The (110) surface of tetragonal HfZr$_{4}$C$_{4}$N (I4/mmm) (film 4.6 angstroms in thickness) was studied in DFT (r2SCAN), where its mean nearest-neighbor separation equals 2.196 Å, its separation of the film's two opposite outermost atomic planes equals 2.265 Å and its shortest nearest-neighbor distance equals 2.081 Å.

The (100) surface of tetragonal TiVAl$_{2}$ (I4/mmm) (film 9.6 angstroms in thickness) was studied in DFT (r2SCAN), where its mean nearest-neighbor separation equals 2.699 Å, its separation of the film's two opposite outermost atomic planes equals 7.791 Å and its shortest nearest-neighbor distance equals 2.661 Å.

Within DFT (r2SCAN), the (100) surface of tetragonal AgCuAl$_{2}$S$_{4}$ (I$\bar{4}$2m) (film 10.6 angstroms in thickness) is found to have a mean nearest-neighbor separation of 2.244 Å, a separation of the film's two opposite outermost atomic planes of 11.04 Å and a shortest nearest-neighbor distance of 2.077 Å.

The (010) surface of monoclinic B$_{4}$P$_{2}$AsSb (Cm) (film 6.7 angstroms in thickness) was studied in hybrid DFT (HSE06), where its mean nearest-neighbor separation equals 1.969 Å, its separation of the film's two opposite outermost atomic planes equals 5.817 Å and its shortest nearest-neighbor distance equals 1.897 Å.

Within DFT (PBEsol), a (101)-oriented film of Nb$_{2}$Cu (~8 Å thick, outermost Cu replaced by Ag) is found to have a mean nearest-neighbor separation of 2.568 Å, a z$_{max}$ − z$_{min}$ of the atomic positions of 6.635 Å and a nearest-neighbour separation between a substitutional atom and the host film of 2.649 Å.

The (11-20) surface of NaAgCdSe2 (P3m1) (8.7 Å film) was studied in DFT (PBEsol), where its mean nearest-neighbor separation equals 2.631 Å, its separation of the film's two opposite outermost atomic planes equals 7.736 Å and its shortest nearest-neighbor distance equals 2.492 Å.

Within hybrid DFT (HSE06), the (110) surface of tetragonal YScN$_{2}$ (I4$_{1}$/amd) (film 13.3 angstroms in thickness) is found to have a mean nearest-neighbor separation of 2.197 Å, a separation of the film's two opposite outermost atomic planes of 11.64 Å and a shortest nearest-neighbor distance of 2.092 Å.

The (010) surface of monoclinic ordered In$_{0.25}$Al$_{0.75}$P$_{0.75}$As$_{0.25}$ (Cm) (film 7.9 angstroms in thickness) was studied in hybrid DFT (HSE06), where its mean nearest-neighbor separation equals 2.372 Å, its separation of the film's two opposite outermost atomic planes equals 6.537 Å and its shortest nearest-neighbor distance equals 2.319 Å.

Within DFT (r2SCAN), the (010) surface of orthorhombic CrZrTaC$_{3}$ (Imm2) (film 8.9 angstroms in thickness) is found to have a mean nearest-neighbor separation of 2.161 Å, a separation of the film's two opposite outermost atomic planes of 6.832 Å and a shortest nearest-neighbor distance of 2.066 Å.

The (110) surface of cubic ScAgCuIn (F$\bar{4}$3m) (film 11.5 angstroms in thickness) was studied in DFT (r2SCAN), where its mean nearest-neighbor separation equals 2.798 Å, its separation of the film's two opposite outermost atomic planes equals 9.629 Å and its shortest nearest-neighbor distance equals 2.729 Å.

Within DFT (r2SCAN), the (001) surface of LaRh4Sn6 (I-42m) (14.4 Å film) is found to have a mean nearest-neighbor separation of 2.665 Å, a separation of the film's two opposite outermost atomic planes of 13.84 Å and a shortest nearest-neighbor distance of 2.556 Å.

The (110) surface of tetragonal RhSn$_{4}$ (I4$_{1}$/acd) (film 8.9 angstroms in thickness) was studied in DFT (r2SCAN), where its mean nearest-neighbor separation equals 2.700 Å, its separation of the film's two opposite outermost atomic planes equals 7.623 Å and its shortest nearest-neighbor distance equals 2.600 Å.

Within r2SCAN+rVV10, a 2D form of monoclinic Sn$_{2}$InSbTe$_{5}$ (P2$_{1}$) (layer count 2) is found to have a mean nearest-neighbor separation of 2.845 Å, a z$_{max}$ − z$_{min}$ of the atomic positions of 23.35 Å and a mean interlayer spacing ⟨d⟩ of 9.798 Å.

Within DFT (r2SCAN), the (100) face of tetragonal RbK2OsO4 (I-4m2) (15.8 Å film) is found to have a mean nearest-neighbor separation of 2.174 Å, a separation of the film's two opposite outermost atomic planes of 14.84 Å and a shortest nearest-neighbor distance of 1.787 Å.

Within DFT (r2SCAN), the (11$\bar{2}$0) surface of rhombohedral LaIrNi$_{2}$ (R3m) (film 8.4 angstroms in thickness) is found to have a mean nearest-neighbor separation of 2.459 Å, a separation of the film's two opposite outermost atomic planes of 6.529 Å and a shortest nearest-neighbor distance of 2.379 Å.

Within DFT (r2SCAN), the (010) surface of orthorhombic Y$_{2}$PtSi (Amm2) (film 4.0 angstroms in thickness) is found to have a mean nearest-neighbor separation of 2.622 Å, a separation of the film's two opposite outermost atomic planes of 2.613 Å and a shortest nearest-neighbor distance of 2.458 Å.